Calculated properties

[PBEsol] In2GaAlSb2As2 in P1: energy of formation = -0.2 eV per atom
[HSE06] monoclinic ZnMgO2 in Cm (remark: doubtful: it includes the strain energy of another functional's geometry): energy of formation = -2.1 eV per atom
[HSE06] hexagonal AgCeGe in P63mc: energy of formation = -1.0 eV per atom
[PBEsol] tetragonal WZn3N4 in I-42m: energy of formation = -0.3 eV per atom
[r2SCAN] Cu2CdSiS2Se2 in Fmm2: energy of formation = -0.6 eV per atom
[PBEsol] tetragonal La3Ge in I4/mmm: energy of formation = -0.4 eV per atom
[WC] monoclinic ZrMg2S4 in C2/m (remark: doubtful: it includes the strain energy of another functional's geometry): energy of formation = -1.4 eV per atom
[PET-OMat-S (machine-learned potential)] NbCoPd in Imm2 (remark: doubtful): energy of formation = -0.2 eV per atom